Simulation summary

sphalerite ZnTe, In_Zn, charge state +1
functional: r²SCAN
displacement of In from the lattice site: 0.00 Å